Ti4V2C3 (P31m) by optB88-vdW -> density of states within about 0.2 eV of the Fermi level 1.062 states/eV per atom
Ta2SiGe (Cmmm) by WC -> density of states within about 0.2 eV of the Fermi level 0.427 states/eV per atom, mean Fermi velocity 7.300 10⁵ m/s
Hf4RhIn (P4/mmm), +2.4% biaxial strain in the (001) plane, other dimensions held by r²SCAN -> density of states within about 0.2 eV of the Fermi level 0.618 states/eV per atom, energy relative to the unstrained cell 20.59 meV/atom, mean in-plane stress, positive in tension 6.414 GPa
Mn3Co (Pm-3m) by r²SCAN (remark: doubtful) -> density of states within about 0.2 eV of the Fermi level 1.282 states/eV per atom, mean Fermi velocity 3.042 10⁵ m/s, shear modulus (Hill average) 145.8 GPa, Young's modulus (Hill average) 377.7 GPa, elastic constant C11 401.4 GPa, elastic constant C12 261.4 GPa